the gas-phase reaction Ru(C6H6) + Si(OH)3(Si(OH)3) → Ru(Si(OH)3)2(C6H6), second reactant: a molecular model of an oxygen vacancy, which is an Si-Si bond; surface modeled: silica; ωB97X-D3(BJ) (remark: the new group bends back onto the metal, which a surface may not allow); length of the broken Si–Si bond at the product geometry 2.97 Å; Mayer BO of the ruptured Si-Si bond at the product geometry 0.16; Ru-Si distance (shorter new bond in the product) 2.23 Å; Ru-Si Mayer bond order (shorter new bond in the product) 0.94; Ru-Si distance (longer new bond in the product) 2.31 Å; Ru-Si Mayer bond order (longer new bond in the product) 0.90
MgO(100) (clean surface), surface Mg atom (bonded to 5 O, and to O of the adsorbate; 0.1 Å above the adsorbate-free surface's top heavy atom; one of 2 alike) beside intact adsorbed acetylacetone (enol), coverage 0.71 × 10¹⁴ cm⁻²; r²SCAN ΔSCF on r²SCAN+rVV10 geometries (remark: its calibration, in a metal, may not carry over; at best metastable, as a reacted form is lower); Mg 2p3/2 XPS peak position on a binding-energy scale zeroed at the adsorbate-free surface's vacuum level and calibrated with one measured line 53.72 eV
native copper oxide modeled as Cu2O(100) with 5.6 bridging OH nm⁻², HfCl4 adsorbed on a full inhibitor layer of aniline (bound by aniline + OH* → C6H6N* + H2O; 4.2 per nm²), 1.43 nm² surface unit cell; transition-state theory on HSE06-D3(BJ)//r²SCAN+rVV10 (remark: not checked against measurements; the adsorbed precursor has a lower state, perhaps behind a barrier; with estimated vibrations); Arrhenius activation energy of molecular desorption at 250 °C 0.44 eV; log10 of the molecular desorption rate constant in s⁻¹ at 150 °C 11.2; log10 of the molecular desorption rate constant in s⁻¹ at 250 °C 12.3; log10 of the molecular desorption rate constant in s⁻¹ at 350 °C 12.9
aniline adsorbed on GaN(0001), with OH on three in four of the top Ga atoms and H2O on the rest, adsorbed without dissociation, 0.95/nm²; r²SCAN+rVV10 (remark: the slab has an unscreened polarization field; the surface is metastable, as it has a lower form; at best metastable, as a reacted form is lower in r2SCAN+rVV10); Q_Bader(adsorbate), net 0.06 e; vacuum-level change caused by the adsorbate -0.31 eV
clean (100)-oriented TiN surface, reaction Ru(C6H6)(chd) → Ru(chd)* + C6H6* (Ru(C6H6)(chd) = (benzene)(1,3-cyclohexadiene)ruthenium) at a full inhibitor layer of aniline (bound by aniline → C6H6N* + ½ H2; 4.5 per nm²), less one molecule per cell,, 1.78 nm² surface unit cell; optB88-vdW//r²SCAN+rVV10 (remark: not checked against measurements; from a constrained structure, not a true saddle); ETS relative to the separated reactants 2.24 eV; TS energy on the inhibited surface relative to that on the uninhibited surface, each at its best site 3.22 eV
aqueous conversion of [Ce(C2H6O7P2)(H2O)7]²⁺ (tricapped trigonal prismatic, singlet, ligand bound by 2 phosphoryl O, protonated at alcohol O and phosphoryl O ×2) to [Ce(C2H7O7P2)(OH)(H2O)6]²⁺ (tricapped trigonal prismatic, singlet, ligand bound by 2 phosphoryl O, protonated at alcohol O and phosphoryl O ×3), balanced by liquid water; ligand, in any protonation state: 1-hydroxyethane-1,1-diphosphonate; PBE0-D3(BJ)/SMD//B3LYP-D4 with no outer waters (remark: not checked against measurements); standard ΔG at 25 °C 13.2 kJ/mol
amorphous InGaZnO4 (cooled at 270 K/ps), O atom (bonded to 1 In, 2 Ga and 1 Zn; 3.58 Å from the defect) at interstitial H (charge +1; as a hydroxyl; nearest metals Ga at 2.3 Å, Ga at 2.5 Å, In at 3.2 Å, Ga at 3.4 Å and In at 3.5 Å); HSE06 on r²SCAN geometries (remark: such values missed their lab check; a learned potential made the glass; includes a lasting rearrangement of the glass); ¹⁷O C_Q -1.49 MHz
H2SO4-induced splitting of Si(OSiH3)2(OH)-OSiH3 (SiO2 model cluster) at its Si–O bond under aqueous conditions, 3 additional explicit water molecules, 1 M preassociated etchant, associative pathway; PBE0-D3(BJ)/SMD//B3LYP-D4 (remark: this method missed its lab check); G(reactant complex) − G(separated reactants) at 25 °C 22.1 kJ/mol; activation free energy ΔG‡ from the isolated reactants to TS1 at 25 °C (H transfer with formation of the Si-O bond) 69.0 kJ/mol; Gibbs free energy of the intermediate (adduct) relative to the separated reactants at 25 °C 71.6 kJ/mol; Gibbs energy ΔG of the post-reactive complex relative to the reactants at infinite separation (25 °C) 39.0 kJ/mol
gaseous Co(C2H4)2⁻, triplet, anion of: bis(ethylene)cobalt; B2GP-PLYP-D3(BJ)//ωB97X-D3(BJ) (remark: the singlet is spin-contaminated, so the true gap is probably about twice this; spin-contaminated); singlet–triplet splitting ΔEST (singlet minus triplet, no ZPE) 0.01 eV
amorphous SiO2 with 4.1 OH per nm², reaction O-[C5H13O2Si]* + Hf(NEtMe)4 → O-Hf(NEtMe)3* + [C5H13O2Si]NEtMe (Hf(NEtMe)4 = tetrakis(ethylmethylamido)hafnium) at a full inhibitor layer of trimethoxy(propyl)silane (bound by Si(nPr)(OMe)3 + H* → SiC5H13O2* + CH4O; 2.8 per nm²), less one molecule per cell,, 1.45 nm² cell, gas at 10 Pa; transition-state theory on HSE06-D3(BJ)//r²SCAN+rVV10 (remark: not checked against measurements; crowded by its periodic images; one patch of a glass that a learned potential made; the slab has a lower form; with estimated vibrations); log k (base 10, k in s⁻¹) for the surface reaction from the adsorbed state at 250 °C -16.5
unsupported (100) nanosheet comprising 6 cationic layers of m-HfO2 (P21/c), clean surface; r²SCAN+rVV10 (remark: not checked against measurements); avg. bond length of surface O (CN = 2) 1.97 Å; average q_Bader of surface O bound to 2 cations -1.22 e; avg. bond length of surface O (CN = 4) 2.23 Å; average q_Bader of surface O bound to 4 cations -1.38 e
gas-phase EI fragmentation CH2BrI + e⁻ → [CH2I]⁺ + Br + 2e⁻; r²SCAN-D4//ωB97X-D3(BJ); minimum energy thermochemically required for the reaction at 0 K 11.13 eV
Ce-substituted Hf0.5Zr0.5O2 with the tetragonal P42/nmc structure and an Ce cation fraction of 9.38%, relaxed lattice parameters and positions (zero stress), one Zr15Hf14Ce3O64 SQS, no configurational averaging; DFT (LDA) (remark: not checked against measurements); calculated bandgap (counting any defect levels) 2.39 eV
gas-phase EI fragmentation CHFClBr + e⁻ → [CHFBr]⁺ + Cl + 2e⁻; B2GP-PLYP-D3(BJ)//ωB97X-D3(BJ) (remark: this method's mean absolute error is over its lab check's limit); minimum energy thermochemically required for the reaction at 0 K 11.63 eV
a-InGaZnO (In:Ga:Zn = 1:4:1), Zn atom (neighbours O at 1.89, 1.95, 2.07, 2.21 and 2.43 Å; H at 2.04 Å; nearest metal Ga at 2.81 Å; 2.04 Å from the defect) at interstitial H (charge 0; as H on metal; nearest metals Zn at 2.0 Å, Ga at 2.1 Å, Ga at 2.6 Å, Ga at 2.9 Å and Ga at 3.2 Å); DFT-r2SCAN (remark: a learned potential made the glass; this form is never the stable one in HSE06); s contribution to the local spin moment in the PAW sphere -0.007 electrons; on-site p spin magnetisation within the PAW radius 0.003 electrons; d contribution to the atomic spin moment inside the PAW sphere 0.038 electrons
m-phase Hf0.5Zr0.5O2 (P21/c) with a tellurium content of 3.12% of all cations, relaxed lattice parameters and positions (zero stress), one Zr16Hf15TeO64 SQS, no configurational averaging; DFT-HSE06 (remark: not checked against measurements); direction-averaged optical permittivity 4.44